Computed values

Crystal	Space group	Method	Result
HfNiCu	Cmcm	DFT (r2SCAN)	stiffness coefficient c$_{11}$ 237 GPa; stiffness coefficient c$_{12}$ 139 GPa; stiffness coefficient c$_{13}$ 130 GPa; stiffness coefficient c$_{22}$ 246 GPa; stiffness coefficient c$_{23}$ 122 GPa; stiffness coefficient c$_{33}$ 257 GPa
BaCu$_4$P$_2$	Cmmm	DFT (r2SCAN)	stiffness coefficient c$_{11}$ 158 GPa; stiffness coefficient c$_{12}$ 60.8 GPa; stiffness coefficient c$_{13}$ 17.6 GPa; stiffness coefficient c$_{22}$ 108 GPa; stiffness coefficient c$_{23}$ 53.2 GPa; stiffness coefficient c$_{33}$ 154 GPa
TiRh7	Fm-3m	DFT (r2SCAN)	stiffness coefficient c$_{11}$ 413 GPa; stiffness coefficient c$_{12}$ 195 GPa; stiffness coefficient c$_{44}$ 192 GPa
YZrPt$_2$	Amm2	DFT (r2SCAN)	stiffness coefficient c$_{11}$ 191 GPa; stiffness coefficient c$_{12}$ 113 GPa; stiffness coefficient c$_{13}$ 145 GPa; stiffness coefficient c$_{22}$ 155 GPa; stiffness coefficient c$_{23}$ 114 GPa; stiffness coefficient c$_{33}$ 194 GPa